* tetragonal SnCa4Te5 (#139): r²SCAN+rVV10 shifted to the HSE06 gap computed blueshift of the absorption onset from the bandgap 0.00 eV, E_onset (direct absorption, α = 10/μm) 1.37 eV, α_direct at λ = 589 nm 34 per μm, ideal solar cell efficiency η (thickness L = 0.5 μm, direct absorption) 31.1 %
* monoclinic BeAgRbBr4 (#11): r²SCAN+rVV10 m_e* 0.38 m_e
* rhombohedral AuPd4Mg2Sb (#166), 121Sb Mössbauer spectrum: r²SCAN δ(Sb) relative to InSb 2.32 mm/s, nuclear quadrupole coupling constant of antimony 1.45 mm/s, V_zz at the Sb nucleus -3.32 ×10²¹ V/m², electric field gradient asymmetry η at the antimony nucleus 0.00
* orthorhombic In8Ni2BaO15 (#36): r²SCAN+U cell volume per atom 13.0 Å³ per atom